Calculated properties

We ran r²SCAN molecular dynamics on one impact of a neutral 25 eV Ar atom on OH/NH-terminated β-Si3N4(0001) (6.0 and 6.0 nm⁻², respectively) (incident along the normal, on a line that passes 1.51 Å from H 1.1 Å above the top and 0.44 Å from H 0.5 Å above the top, slab at 0 K, depths below the host's highest atom, negative above it) (remark: one trajectory, not a mean) and found that its substrate kinetic energy Ek at 1.2 fs is 0.00 eV, its substrate kinetic energy Ek at 7.1 fs is 0.00 eV, its substrate kinetic energy Ek at 13 fs is 0.02 eV, its substrate kinetic energy Ek at 19 fs is 0.79 eV, its substrate kinetic energy Ek at 24.9 fs is 4.35 eV and its substrate kinetic energy Ek at 26.6 fs is 5.83 eV.